Calculated properties

According to r2SCAN meta-GGA, In2SiF6 (Fm-3m) has a bandgap (r2SCAN, SOC not included) of 4.09 eV.
At the r2SCAN+rVV10 level, Rb2NaIrCl6 (P-3m1) shows a theoretical E_g^dir of 2.37 eV and a theoretical E_g^SOC of 2.16 eV.
At the r2SCAN+rVV10 level, RbNaAg2Se2 (P-3m1) shows a hole eff. mass (ab plane) of 0.31 m₀ and a hole effective mass along c of 4.8 m₀.
At the r2SCAN+rVV10 shifted to the HSE06 gap level, Ca3Cu2O4Br2 (I4/mmm, No. 139) shows a RI at 589 nm (polarization ⊥ c) of 2.43 and a refractive index for 589 nm light polarised parallel to the c-axis of 1.92.